N at an O vacancy near the interface of amorphous Al2O3 with ZnO(11-20), 0.5 Å into the amorphous Al2O3 from interface 1 by HISS (remark: one site in one model; a metastable level in HSE06; the glass itself may hold the carrier; the defect moves or rebonds away from this site; includes a wider rearrangement of the stack; the same calculation in HSE06 missed its lab check) -> transition level above valence band of ZnO (+4/+3) 0.28 eV